Simulation summary

According to DFT (LDA), Ga15Ge2As10Sb3 in P1, #1 (distant pair) has a shortest Ge···Ge pair distance d_min of 6.795 Å.